crystal & case & method & remark & ¹⁷O quadrupolar coupling constant C_Q [MHz] \\
\hline
InGaZnO$_4$ (amorphous, low density, 4.75 g/cm³) & O atom (bonded to 1 In and 2 Ga; 2.85 Å from the defect) at an O vacancy holding one H (charge +1; as H on metal; the missing O was bonded to 1 In, 2 Ga and 1 Zn; nearest metals Ga at 1.9 Å, Ga at 2.2 Å, In at 2.3 Å, Zn at 2.5 Å and Ga at 3.0 Å) & LAK on r²SCAN geometries & such values missed their lab check; a learned potential made the glass & 4.80 \\